crystal & symmetry & case & theory & remark & result \\
\hline
HgSnBiSb & I212121 & - & r2SCAN meta-GGA & - & volume 36.6 Å³ per atom \\
CuNiSb$_2$ & P-3m1 & +2% biaxial strain parallel to (11-20) & HSE06 hybrid DFT & - & density of states within about 0.2 eV of the Fermi level 0.279 states/eV per atom; mean Fermi velocity 9.283 10⁵ m/s; energy relative to the unstrained cell 6.407 meV/atom; mean in-plane stress, positive in tension 2.656 GPa \\
At$_3$Tl$_2$ & I4$_1$/amd & - & HSE03 & doubtful: the k-mesh, or the interpolation on it, may be too coarse & density of states within about 0.2 eV of the Fermi level 0.061 states/eV per atom \\
As$_6$Ga$_4$In$_3$Sb & Cm & - & r2SCAN meta-GGA & - & volume 25.9 Å³ per atom \\
CNTa$_2$Ti$_2$ & P3m1 & - & GGA-PBEsol & doubtful: the cell is unstable against strain in DFT & elastic constant C11 422.7 GPa; elastic constant C12 129.4 GPa; elastic constant C13 106.9 GPa; elastic constant C33 410.2 GPa; elastic constant C44 -230.1 GPa \\
ordered In$_{0.4}$Ga$_{0.2}$Al$_{0.4}$P & I-4m2 & under +2.25% shear between [110] and [001] & r2SCAN meta-GGA & - & static dielectric constant 11.1 \\
AsBiK$_2$Na$_4$ & Pmm2 & - & Hartree-Fock & - & volume 36.3 Å³ per atom \\
Mg$_4$O$_3$Se & Pm-3m & - & r2SCAN meta-GGA & doubtful: the cell and its end members may not have kept one structure & energy of mixing from MgO and MgSe in the Fm-3m structure 555.7 meV/atom \\
CrGaRu$_2$ & Fm-3m & - & r2SCAN meta-GGA & - & volume 13.2 Å³ per atom \\
Sc3Au2Zn & P4/mmm & - & MACE-MPA-0 (machine-learned potential) & without LO-TO splitting & highest zone-center phonon frequency 177 cm⁻¹ \\
N$_3$NbVZr & P-3m1 & - & SevenNet-l3i5 (machine-learned potential) & - & formation energy -1.22 eV per atom \\
Ta2NbWRu2 & Cmmm & - & r2SCAN+SOC & - & volume 16.1 Å³ per atom \\